DFT results

[LAK on r2SCAN geometries] amorphous Ga2O3, O atom (bonded to 3 Ga; 2.66 Å from the defect) (the higher in coupling of 2 such) at an O vacancy holding one H (charge +1; as H on metal; the missing O was bonded to 3 Ga; nearest metals Ga at 1.7 Å, Ga at 1.9 Å, Ga at 2.5 Å, Ga at 3.1 Å and Ga at 3.5 Å) (remark: such values missed their lab check; a learned potential made the glass): quadrupole coupling C_Q of ¹⁷O = 4.30 MHz
[scalar-relativistic LDA] single gas-phase pair of neutral Si and Tl atoms, state: lowest found, energy reference: free atoms (remark: not checked against measurements): interaction energy (0.6 Å apart) = 924.2 eV, interaction energy (0.7 Å apart) = 555.2 eV, interaction energy (0.8 Å apart) = 343.6 eV, interaction energy (0.9 Å apart) = 213.6 eV
[scalar-relativistic r2SCAN] single gas-phase pair of neutral Ar and Pd atoms, state: lowest found, energy reference: free atoms (remark: not checked against measurements): interaction energy (1.2 Å apart) = 46.73 eV, interaction energy (1.3 Å apart) = 30.30 eV, interaction energy (1.4 Å apart) = 19.46 eV, interaction energy (1.5 Å apart) = 12.27 eV, interaction energy (1.6 Å apart) = 7.556 eV, interaction energy (1.8 Å apart) = 2.570 eV
[r2SCAN+SOC + Boltzmann transport with a constant mean free path] SrPb (Cmcm), r2SCAN-optimized geometry with lattice parameters c < a < b (remark: the same calculation in r2SCAN missed its lab check; a component's sign depends on the scattering that is assumed; so anisotropic that a polycrystal's value can lie far from the mean): ordinary weak-field Hall coefficient at 295 K (negative if electron-like) (field along a) = -22.6 ×10⁻¹⁰ m³/C, ordinary weak-field Hall coefficient at 295 K (negative if electron-like) (field along b) = 2.95 ×10⁻¹⁰ m³/C, ordinary weak-field Hall coefficient at 295 K (negative if electron-like) (field along c) = -10.7 ×10⁻¹⁰ m³/C, ordinary weak-field Hall coefficient at 295 K (negative if electron-like) (averaged over directions) = -10.1 ×10⁻¹⁰ m³/C
[HSE06-D3(BJ)//r2SCAN+rVV10] amorphous Ta2O5 with 4.7 OH per 100 Å² of surface, reaction O-[C3H9Si]* + Ru(EtCp)2 → O-Ru(EtCp)* + [C3H9Si]EtCp (Ru(EtCp)2 = bis(ethylcyclopentadienyl)ruthenium) at a full inhibitor layer of (dimethylamino)trimethylsilane (bound by SiMe3(NMe2) + H* → SiC3H9* + C2H7N; 3.9 per nm²), less one molecule per cell,, 1.27 nm² supercell (remark: not checked against measurements; one patch of a glass that a learned potential made; the slab has a lower form): reaction energy (from the separated reactants to the adsorbed products) = 2.15 eV, reaction energy (from the separated reactants to the separated products) = 3.07 eV
[r²SCAN] Ir (Fm-3m), C-C pair (interstitial C), 108-site supercell: C-C distance (in the most stable configuration found) = 4.71 Å
[LAK on r2SCAN geometries] glassy InGaZnO4, O atom (bonded to 1 In, 1 Ga and 1 Zn; 2.77 Å from the defect) at interstitial H (charge -1; as H on metal; nearest metals In at 1.8 Å, Zn at 2.0 Å, Ga at 2.9 Å, Ga at 3.0 Å and Ga at 3.2 Å) (remark: such values missed their lab check; a learned potential made the glass; usually not the lowest form at this charge; includes a lasting rearrangement of the glass): quadrupole coupling C_Q of ¹⁷O = 4.63 MHz
[transition-state theory on optB88-vdW//r2SCAN+rVV10] clean Mo(110), reaction Mo(PhEt)2 → C16H19Mo* + H* (by C-H scission; Mo(PhEt)2 = bis(ethylbenzene)molybdenum) at a full inhibitor layer of 3-hexyne (bound by hexyne → C6H9* + ½ H2; 3.3 per nm²), surface cell area 1.54 nm², p = 10 Pa (remark: not checked against measurements; a structure isn't fully relaxed; with estimated vibrations): log10 of the reaction probability per collision (250 °C) = -15.8